First-principles data

Within HSE06, AuGaS2 [Ibam] is found to have a theoretical band gap of 1.45 eV.
Hf2N2IBr [P21/m] was studied in HSE06, where its theoretical band gap equals 3.07 eV.
Within r2SCAN+rVV10, MgNiO3 [P-31c] is found to have a theoretical band gap of 1.30 eV.
Within HSE06, BaSr2Mg6N6 [P-31m] is found to have a theoretical band gap of 2.64 eV.
CrTaMo2O10 [P2_1/m] was studied in r2SCAN+U, where its theoretical band gap equals 2.35 eV.
Within HSE06, potassium β-gallate (KGa11O17) is found to have a theoretical band gap of 4.35 eV.
Within HSE06, Nb2MoO8 [P1] is found to have a theoretical band gap of 3.30 eV.
CaCu2O4 [I4_1/a] was studied in HSE06, where its theoretical band gap equals 2.27 eV.
Ni3CrO4(SeO4)2 [P-1] was studied in HSE06, where its theoretical band gap equals 3.42 eV.
Mg15AlGe16CSb31 [P1] was studied in HSEsol, where its theoretical band gap equals 0.70 eV.
Within r2SCAN+rVV10, Ni2SbTe2 [P63/mmc] is found to have a theoretical band gap of 0.00 eV.
ScWO4Cl [P4/nmm] was studied in GW (G0W0@r2SCAN), where its theoretical band gap equals 6.30 eV.